Computed values

orthorhombic PdSrAsP (Amm2) / r²SCAN+rVV10 / V_zz(As): 18.32 10²¹ V/m² / η_Q(As): 0.40 / ⁷⁵As nuclear quadrupole resonance (NQR) frequency: 70.7 MHz / ⁷⁵As quadrupolar coupling constant C_Q: 137.8 MHz